{"formula": "4H-CSi", "case": "Ge substitutional on Si, 4H polytype, hexagonal (h) Si site, neutral", "xc": "r2SCAN + T-matrix", "remark": "not checked against measurements", "resonance frequency for phonon scattering [THz]": 6.2}